rhombohedral BiSr2I (space group R-3m) | r2SCAN+rVV10 | E_f: -1.47 eV per atom
cubic GaK3F6 (space group Fm-3m) | r2SCAN meta-GGA | E_f: -3.04 eV per atom